First-principles data

Task: estimate the r²SCAN + one-dimensional multiphonon theory with HSE06 coupling result for Ga_Zn-Va_O in indium gallium zinc oxide (space group P2/m, #10) (with an ordered cation distribution, O site with local environment 2 Ga + 2 Zn, mean neighbour distance 1.99 Å, net spin moment 1 μB when the charge is +2 and 0 μB when it is +1, in a metastable geometry when it is +2) (remark: one charge is never the lowest (negative U); the pair isn't bound at some charges; depends on where the coupling is taken; such values missed their lab check badly, and real capture can be far faster).
Answer: hole capture cross section by direct multiphonon emission at 300 K for the defect in charge state +1 5.9e-20 cm²

Q: What does HSE06 + one-dimensional multiphonon theory give for Au on Si's site in 4H-SiC (space group P63mc) (on the hexagonal site of Si, net spin 3 μB at charge 0 and 2 μB at charge -1) (remark: from an extrapolated curve; other routes probably dominate; such values missed their lab check badly, and real capture can be far faster)?
A: The electron capture cross section by direct multiphonon emission at 300 K for the defect in charge state 0 is 2.6e-23 cm², the electron capture cross section by direct multiphonon emission at 150 K for the defect in charge state 0 is 1.2e-23 cm², the electron capture cross section by direct multiphonon emission at 450 K for the defect in charge state 0 is 9e-23 cm², the electron capture coefficient Cn at 300 K by direct multiphonon capture, initial charge state 0 is 5.1e-16 cm³/s and the apparent activation energy for thermally activated electron capture, from σn(T) near 300 K, capture at charge 0 is 0.06 eV.

Q: What does HISS + one-dimensional multiphonon theory with HSE06 coupling give for interstitial Cu in monoclinic HfO2 (space group P21/c) (net spin 0 μB at charge +3 and 1 μB at charge +2) (remark: the host also self-traps holes; the repulsion is overstated; such values missed their lab check badly, and real capture can be far faster)?
A: The hole capture cross section by direct multiphonon emission at 300 K for the defect in charge state +2 is 6.2e-20 cm².

Q: What does HISS + one-dimensional multiphonon theory with HSE06 coupling give for interstitial Ti in beta-Si3N4 (space group P63/m) (net spin 2 μB at charge 0 and 1 μB at charge -1, in a metastable form at charge 0) (remark: one charge is never the lowest (negative U); the carrier changes its orbital on the way; from an extrapolated curve; depends on where the coupling is taken; such values missed their lab check badly, and real capture can be far faster)?
A: The electron capture cross section by direct multiphonon emission at 300 K for the defect in charge state 0 is 2.1e-17 cm².